Simulation summary

* the gas-phase dissociation CI3 → CI2 + I: PBE0-D3(BJ)//ωB97X-D3(BJ) (remark: not checked against measurements) BDE(0 K) 2.09 eV
* the gas-phase dissociation GeH3(NH2) → GeH2(NH2) + H: ωB97M-V//ωB97X-D3(BJ) (remark: not checked against measurements) BDE(0 K) 3.40 eV